First-principles data

HSE06 predicts that NaNbO3 (Pm-3m) (remark: without LO-TO splitting) has an ω_max(Γ) of 536 cm^-1.
LAK predicts that Lu2Pt3Pd3 (Pmmm) has a N(E) within ~0.2 eV of EF of 0.682 states/eV per atom.
r²SCAN predicts that Hf2Nb3MoN6 (Amm2) (-3% equibiaxial strain in (001)) has a N(E) within ~0.4 eV of EF of 0.334 states/eV per atom, a strain-induced change in total energy of 41.92 meV per atom and an avg. in-plane stress (+ = tension) of -21.12 GPa.
SevenNet-l3i5 (machine-learned potential) predicts that Ge4SSe2Te (P2/m) (under an applied pressure of 1.5 GPa) has an atomic volume of 22.6 Å³/atom.
PBEsol predicts that SrPb5Te6 (C2/m) has an electron effective mass of 0.14 m₀.
r²SCAN predicts that Mg2PtPd3 (Cmmm) (+0.75% equibiaxial strain in (001)) has an atomic volume of 15.5 Å³/atom.
PBEsol predicts that LaCuCdAs2 (P3m1) (remark: doubtful: the gap is so narrow that the bands may be inverted) has an electron effective mass of 0.27 m₀.
PBEsol gives CdZr2Mo (P4/mmm) an atomic volume of 19.5 Å³/atom.